Computed values

AlN/GaN(0001) heterojunction with an interfacial F interstitial, 2D concentration of 2.85×10¹⁴ atoms per cm²
functional: r2SCAN
interfacial segregation energy relative to bulk GaN: -0.46 eV
interfacial segregation energy relative to bulk AlN: -0.18 eV
energy of partitioning from GaN into AlN: -0.28 eV

Hg0.25Cd0.75Se0.375Te0.625/Cd0.625Mg0.375Se0.0625Te0.9375 (substrate: CdTe(001))
functional: HSE06 with spin–orbit coupling
conduction-band offset (Cd0.625Mg0.375Se0.0625Te0.9375 minus Hg0.25Cd0.75Se0.375Te0.625): 0.899 eV
valence-band offset (Hg0.25Cd0.75Se0.375Te0.625 minus Cd0.625Mg0.375Se0.0625Te0.9375): 0.225 eV
computed Eg(Hg0.25Cd0.75Se0.375Te0.625): 0.634 eV
computed Eg(Cd0.625Mg0.375Se0.0625Te0.9375): 1.759 eV

CoPt on CdS(0001)
functional: r2SCAN with HSE06 band edges
remark: this method failed its lab check
Schottky barrier height for electrons: 0.54 eV
Schottky barrier height for holes: 1.62 eV

P42/nmc ZrO2(001) on monolayer MoTe2
functional: r2SCAN+rVV10
remark: this method missed its lab check
film's static dielectric constant along the surface normal: 17.3

V2AlC/AlN(0001)
functional: r2SCAN
specific interface energy γi: 2.85 J m-2

film of F-43m ZnSe(110) on F-43m AlAs(110)
functional: r2SCAN+rVV10
valence-band offset (ZnSe minus AlAs): -0.46 eV
experiment: the interface of AlAs with ZnSe: valence band offset 0.2 eV (in size, (001) face, Se-rich interface)

Zn3Ni–amorphous HfO2 interface
functional: r2SCAN with HSE06 band edges
remark: a learned potential made the glass; doubtful
Schottky barrier height for holes: 3.926 eV

β-Al0.25In0.25Ga1.5O3/β-Al0.5In0.25Ga1.25O3 (substrate: β-Al0.5Ga1.5O3(−201))
functional: a dielectric-dependent hybrid with spin–orbit coupling
conduction-band offset (β-Al0.5In0.25Ga1.25O3 minus β-Al0.25In0.25Ga1.5O3): 0.154 eV
computed Eg(β-Al0.25In0.25Ga1.5O3): 5.115 eV
computed Eg(β-Al0.5In0.25Ga1.25O3): 5.242 eV

Pmn2_1 Cu2MgSiS4(010)/R-3m Bi2Se3(0001) interface
functional: r2SCAN+rVV10
interfacial work of separation: 0.26 J m-2
shortest nearest-neighbour distance across the interface: 3.39 Å
dipole-induced potential shift at the interface: -0.04 eV

TaNi2Ga/CdZnTe2(001)
functional: r2SCAN
specific interface energy γi: 0.95 J m-2

Ga(010) on a TaN-ended ε-TaN-structured TaN(11−21) substrate
functional: r2SCAN+rVV10
interfacial work of separation: 2.33 J m-2
adhesion work (no more than twice the surface energy of the metal): 2.33 J m-2
interfacial separation: 1.85 Å

P-1 HfZrO4(001)/Fm-3m Ni(110) interface
functional: r2SCAN+rVV10
remark: this method missed its lab check
optical dielectric constant of the film along the surface normal: 4.52

CoGa/CdSe(10-10)
functional: r2SCAN
specific interface energy γi: 0.93 J m-2

V2C/β-Ga2O3(001)
functional: r2SCAN with HSE06 band edges
remark: this method failed its lab check
Schottky barrier height for electrons: 0.02 eV
Schottky barrier height for holes: 4.17 eV

amorphous Mg0.9Sc0.1O1.05/4H-SiC gate stack
functional: r2SCAN
remark: a learned potential made the glass
density of the insulating layer: 2.980 g/cm3
ε∞ of the gate dielectric: 3.023

NiGe/H-terminated diamond(110)
functional: r2SCAN
specific interface energy γi: 0.53 J m-2

R-3m B13C2(0001) on Pm-3m NdB6(111)
functional: r2SCAN+rVV10
interfacial work of separation: 3.76 J m-2
shortest nearest-neighbour distance across the interface: 1.72 Å
interfacial contact potential: 1.37 eV

P-3m1 Ta2C(0001) on I-42d AgInS2(110)
functional: r2SCAN+rVV10
remark: this method failed a lab check: work of separation
interfacial work of separation: 3.03 J m-2

P6_3/mmc Zr3Al3C5(0001)/Cmc2_1 Ge2ON2(100) interface
functional: r2SCAN+rVV10
shortest nearest-neighbour distance across the interface: 1.69 Å
dipole-induced potential shift at the interface: -5.41 eV

amorphous Si0.6Sc0.4O1.8/GaN gate stack
functional: r2SCAN with hybrid band edges
remark: a learned potential made the glass
ΔEv (barrier for holes): 1.475 eV

Ni2Ga3/3C-SiC(001)
functional: r2SCAN
specific interface energy γi: 2.12 J m-2

Ni(001) on an α-cristobalite-structured SiO2(001) substrate
functional: r2SCAN+rVV10 with HSE06 band edges
Schottky barrier height for electrons: 3.33 eV
experiment: Ni on SiO2 (amorphous): Schottky barrier for electrons 3.7 eV (film, zero oxide field, internal photoemission)

Y5Si3/Si(001), with interfacial Mo
functional: r2SCAN with HSE06 band edges
remark: this method failed its lab check
Schottky barrier height for electrons: 0.19 eV
Schottky barrier height for holes: 0.93 eV

Au(111) on TiO2-ended BaTiO3(001) (cubic perovskite structure)
functional: r2SCAN+rVV10 with HSE06 band edges
Schottky barrier height for electrons: 0.80 eV